Simulation summary

rev-vdW-DF2 run on (101)-oriented alpha-cristobalite SiO2 with 4.9 Q3 Si-OH surface sites per nm², band of the antisymmetric deformation of CH3 bonded to C (4 modes per cell) at the reacting site after the step O-H* + Ru(EtCp)(dmpd) → O-Ru(dmpd)* + EtCpH (dmpd = 2,4-dimethylpentadienyl), 1.6 nm² cell (remark: not checked against measurements; the product may have lower forms) finished: out-of-plane IR intensity per cell = 9.0 km/mol